DFT results

nickel oxide in No. 225; r²SCAN+rVV10; magnetization M 0.00 μB/atom
alpha-MnMoO4-type chromium vanadate in No. 12; r²SCAN+U; volume expansion upon Li insertion 7.2 %; V_avg for Li intercalation 2.02 V; energy above the convex hull of competing phases when fully loaded with lithium 151 meV atom⁻¹; inserted Li per f.u. 1; average binding energy Eb of Li inserted into the lattice voids 2.02 eV